Calculated properties

1. MgHf₂O₅(001) surface (space group Cmcm, orthorhombic), 10.4 Å film: GGA-PBEsol E_surf 1.83 J/m2
2. Zr₃NbN₃(001) surface (space group Cmcm, orthorhombic), 11.5 Å film: HSE06 hybrid DFT (remark: doubtful: it includes the strain energy of another functional's geometry) E_surf 1.68 J/m2